Computed values

rutile GeO2 (P42/mnm), (001) face, film thickness 5.8 Å by LDA → electron affinity 6.17 eV
ordered PbSe0.5Te0.5 (R-3m), (11-20) face, film thickness 9.0 Å by HSE06 → electron affinity 3.60 eV
m-HfO2, (001) face, film thickness 5.2 Å by HSEsol (remark: doubtful: the cells may differ in a second way, such as a distortion that only some of them made, so their differences needn't come from the stated change) → electron affinity 2.47 eV; vs experimental value: HfO2 (phase not stated): electron affinity = 2.5 eV
BP, (110) slab, approximately 10 Å thick, with As on the outermost P sites by vdW-DF-cx → electron affinity 4.67 eV
rhombohedral CsGeBr3 (R3m), (11-20) face, film thickness 8.0 Å by PBE → electron affinity 3.22 eV
GaInAsSb (P3m1), (11-20) face, film thickness 4.3 Å by HSE06 → electron affinity 3.45 eV
BN (F-43m), (110) surface, 12.8 Å film by LDA → electron affinity 4.52 eV; vs experimental value: BN (cubic, F-43m): electron affinity = -0.3 eV
PtS2 (P-3m1), nanosheet, 1-layer slab by optB88-vdW → electron affinity 4.91 eV
ZrO2, (100) slab, around 7 Å in thickness by PBEsol → electron affinity 4.02 eV
TaNbO5 (Pmn21), (100) face, film thickness 9.6 Å by HSE06@PBE → electron affinity 3.25 eV
WO2 (P63/mmc), nanosheet, layer count 2 by LDA → electron affinity 5.33 eV
α-cristobalite SiO2 (P41212), (001) face, film thickness 8.9 Å by LAK → electron affinity 4.48 eV; vs experimental value: SiO2 (phase not stated): electron affinity = 0.9 eV